{"formula": "Ti₄Ta₂O₁₃", "sg": "#15", "xc": "r2SCANh", "average volume per atom [Å3/atom]": 10.9}